{"formula": "InGaZnO4 (amorphous, low density, 4.75 g/cm³)", "case": "In atom (neighbours O at 2.06, 2.12 and 2.12 Å; nearest metal Zn at 3.10 Å; 1.82 Å from the defect) with the most spin in its sphere at an O vacancy (charge +1; the missing O was bonded to 1 In, 1 Ga and 1 Zn; nearest metals In at 1.8 Å, Zn at 2.0 Å, Ga at 2.8 Å, In at 3.6 Å and Zn at 4.0 Å)", "xc": "HSE06 on r2SCAN geometries", "remark": "not checked against measurements; a learned potential made the glass; this method's Ga and In couplings were 30 to 70% too small in two measured radicals; the isotropic part lacks core polarization; this form is never the stable one in HSE06", "isotropic part of the ¹¹⁵In hyperfine tensor [MHz]": 4277, "smallest-magnitude principal value of the ¹¹⁵In hyperfine tensor [MHz]": 4160, "¹¹⁵In HFCC (intermediate-magnitude principal component) [MHz]": 4166, "principal value of A(¹¹⁵In) with the largest magnitude [MHz]": 4505}